Simulation summary

With rigid-ion Morse (force field), we obtain for SrAl₂SnO₆ in Imm2 a frequency of the lowest Γ-point optical mode (negative values denote imaginary frequencies) of -75.60 cm⁻¹.
Calculations on TaNbO₅ in Pmc2₁ with DFT-r2SCAN yield a distance from tantalum to the furthest atom in its first coordination sphere of 2.048 angstrom.
With DFT-PBE, we obtain for In₂GaAlSb₄ in P3m1 ((11-20) biaxial strain, ε = -3.6%) a lattice strain Δd/d0 of the (11-20) planes of 2.895 %.
Calculations on Hf₂CN in P4/mmm with DFT-PBE yield a calculated density of 13.14 g/cm^3, a mean NN distance of 2.295 angstrom, a cell length a of 3.246 angstrom, a lattice parameter c of 4.592 angstrom and an average of the 6 shortest interatomic distances from the Hf site of 2.295 angstrom.
With DFT-r2SCAN, we obtain for SnSi₄C₅ in P3m1 ((0001) biaxial strain, ε = +1.5%) a me* of 0.33 m_0.
With DFT-r2SCAN, we obtain for Ti₄Al₃Ru in Im-3m (remark: doubtful: the cell is unstable against strain in DFT) a Voigt–Reuss–Hill shear modulus of 31.58 GPa, a Young's modulus (Voigt–Reuss–Hill average) of 88.01 GPa, a second-order elastic constant C11 of 138.4 GPa, a second-order elastic constant C12 of 137.2 GPa, a second-order elastic constant C44 of 102.4 GPa and a Poisson's ratio (Hill) of 0.393.
With DFT-PBE, we obtain for Fe₂Ni in P-3m1 ((0001) biaxial strain, ε = -3.6%) a volume per atom of 10.9 Å^3/atom.
With DFT (LDA), we obtain for Sc₂In₂YAlN₆ in Cm a me* of 0.31 m_0.
With MACE-MPA-0 (machine-learned potential), we obtain for WSi₃O₈ in Pmm2 (remark: without LO-TO splitting) a highest-frequency Γ mode without LO–TO splitting of 915 cm⁻¹.
With AM05, we obtain for MgZn₃O₄ in I-42m ((001) biaxial strain, ε = -1.2%) a volume per atom of 11.9 Å^3/atom.
Calculations on WMoCo₆ in P-6m2 (uniaxially strained by +2% along [11-20]) with DFT-PBEsol yield a density of electronic states g(E) within roughly 0.2 eV on either side of the Fermi level of 0.894 states/eV per atom, a spin polarization P close to the Fermi level of -3.63 % and a maximum atom-resolved spin moment of 0.251 μ_B.
Calculations on AgVF₆ in P4₂nm with DFT-r2SCAN yield a maximum atom-resolved spin moment of 0.000 μ_B.
With PET-OMat-S+D3(BJ) (machine-learned potential), we obtain for ZrSi₅N₈ in I-4 a formation energy from the elements of -1.14 eV per atom.
Calculations on Hg in I4/mmm with DFT-PBE yield a lattice parameter c of 3.776 angstrom and a shortest interatomic distance involving Hg of 3.340 angstrom.
With PW91, we obtain for Ca₂CdZnO₄ in P4/mmm (remark: doubtful: the gap is so narrow that the bands may be crossed or inverted) a calculated bandgap of 0.02 eV.
With DFT-r2SCAN, we obtain for ZnCdSSe in Pm a me* of 0.14 m_0.
With SevenNet-l3i5 (machine-learned potential), we obtain for Ir₂ZnC₂ in I4/mmm (remark: doubtful: it relaxed to a cell whose proportions differ from the given one's by over 8%) a formation energy from the elements of 0.61 eV per atom.
With DFT (LDA), we obtain for Nb₂Zr₂N₃ in I4/mmm (uniaxially strained by +2.4% along [110]) a density of electronic states g(E) within roughly 0.2 eV on either side of the Fermi level of 0.474 states/eV per atom.
Calculations on Mg₂GeSiO₆ in R3 with MACE-MPA-0 (machine-learned potential) yield a volume per atom of 9.6 Å^3/atom.
Calculations on MnSO4 in Cmcm with DFT (LDA) yield a me* of 1.85 m_0.
Calculations on GaNbC₂ in P6₃mc with RPBE yield a formation energy from the elements of 0.25 eV per atom.
With DFT-PBEsol, we obtain for BaCaTi₂O₆ in P4/mmm (+1.5% (001) biaxial strain, out-of-plane dimension fixed) (remark: doubtful) a hole effective mass (harmonic mean over directions) of 1.157 m_0.
Calculations on V₂Nb₂MoC₅ in R-3m with DFT-PBE yield a formation energy from the elements of -0.39 eV per atom.
Calculations on Sc₇InN₈ in C2/m with r²SCAN+D3(BJ)-ATM (remark: doubtful) yield a me* of 0.31 m_0.